Simulation summary

hexagonal gallium nitride, defect pair of a scandium substitutional on gallium and the nitrogen vacancy (Sc_Ga–V_N), most stable geometry for each charge state | HSE06 (remark: not checked against measurements) | lowest principal value of the elastic dipole (positive if it expands the crystal) (charge +1, Fermi level at the valence band top): -0.6 eV | middle principal value of the elastic dipole (positive if it expands the crystal) (charge +1, Fermi level at the valence band top): 4.3 eV | highest principal value of the elastic dipole (positive if it expands the crystal) (charge +1, Fermi level at the valence band top): 7.9 eV
α-quartz silica [P3₂21], defect pair of a carbon substitutional on oxygen and interstitial potassium (C_O–Kᵢ), total magnetic moment 2 μB for q = +1 and 1 μB for q = 0, metastable configuration at q = +1 | HSE06 (remark: a lower electronic state was found; one vibration describes it poorly; such barriers missed their lab check, and real ones can be far lower) | Marcus capture barrier (electron capture at charge +1): 2.40 eV | classical capture barrier from the configuration-coordinate curves (hole capture at charge 0): 0.04 eV | Marcus capture barrier (hole capture at charge 0): 0.03 eV